Computed values

Ni2FeNbO6 in R3 / r2SCAN+U / magnetization M: 0.00 Bohr magnetons per atom
L10 PdNi / r2SCAN meta-GGA / ΔE_f: 0.04 eV per atom
Al5Gd3O12 in P-3m1 / HSE06 hybrid DFT / theoretical lowest direct bandgap: 5.33 eV; vs measured: Al5Gd3O12 (garnet, Ia-3d): optical gap 5.87 eV (UV/vis absorption)
VPbCsSe4 in P212121 / r2SCAN+rVV10 / volume per atom: 31.4 Å^3/atom
SiB2CS2 in R-3m / HSE06 hybrid DFT / theoretical energy band gap: 2.48 eV
Ta2FeMnBiSr3O12 in Cc / r2SCAN meta-GGA / largest site-resolved magnetic moment: 3.97 μB / μ_0M: 0.00 T / min(E_non-FM) − E_FM: -154 meV per magnetic atom
SnCo4Fe5 in R-3m / r2SCAN meta-GGA / ΔE_f: -0.11 eV per atom
Ba3IrO6 in I4/m / r2SCAN meta-GGA / ΔE_f: -2.24 eV per atom
Cr2AuSbO4 in P1 / r2SCAN+U+rVV10 / theoretical energy band gap: 0.17 eV
ReMn3N4 in P-43m / r2SCAN meta-GGA / noncollinear stabilization energy relative to the most stable collinear configuration: 18.6 meV per magnetic atom / frozen-geometry noncollinear (NCL) energy gain: 23.9 meV per magnetic atom / stabilisation energy of non-coplanar magnetic order with respect to the lowest-energy planar or collinear order: 0.0 meV per magnetic atom / stabilisation energy of the lowest-energy order found (collinear or non-collinear) with respect to the candidate's own magnetic order: 18.6 meV per magnetic atom / relative spin angle θ for the closest neighbors that are not collinear: 120 degrees / resultant moment per magnetic site with spin orientations relaxed: 0.00 μB
Sr3ScInSb4 in C2 / r2SCAN meta-GGA / density: 4.76 g cm⁻³ / decomposition energy (negative if stable): 55 meV atom⁻¹ / energy of cohesion: 3.47 eV per atom
CaSm2O4 in Pbam / r2SCANh / density: 6.60 g cm⁻³ / decomposition energy (negative if stable): 84 meV atom⁻¹
ScZnN in P3 / r2SCAN meta-GGA / magnetization M: 0.00 Bohr magnetons per atom
In3Lu2P5 in P3m1 / r2SCAN+rVV10 / volume per atom: 23.5 Å^3/atom
Ru2P3 in C2/m / r2SCAN+rVV10 / ΔE_f: -0.55 eV per atom
SnRa2 in Pnma / r2SCAN meta-GGA / density: 6.48 g cm⁻³ / decomposition energy (negative if stable): -54 meV atom⁻¹ / energy of cohesion: 2.69 eV per atom
MnS2 in Pa-3 / DFT-LDA / ΔE_f: -0.63 eV per atom; vs measured: MnS2 (hauerite, Pa-3): formation enthalpy -0.7732 eV/atom (298 K)
TaSiO4 in P21 / r2SCAN meta-GGA / magnetization M: 0.00 Bohr magnetons per atom
SnMnO4 in P21/c / r2SCAN+U / modulus of rigidity: 114 GPa / Young's modulus (Y): 292 GPa
Rb3SbTe3Se in R3m / r2SCAN+rVV10 / theoretical energy band gap: 0.92 eV
FeNbHf2 in P3m1 / r2SCAN meta-GGA / volume per atom: 18.2 Å^3/atom
CaMnTiN3 in C2/m / r2SCAN meta-GGA / largest site-resolved magnetic moment: 2.90 μB / μ_0M: 0.00 T / min(E_non-FM) − E_FM: -204 meV per magnetic atom
Pd2Y2O7 in Fd-3m / DD-r2SCANH with spin-orbit coupling / bandgap difference (lowest direct − fundamental, DD-r2SCANH): 0.43 eV
Sn4Pd5Co2Sc4 in P-42m / r2SCAN meta-GGA / largest site-resolved magnetic moment: 1.76 μB / μ_0M: 0.00 T / absolute value of the spin polarization at E_F: 0.00 % / min(E_non-FM) − E_FM: -5 meV per magnetic atom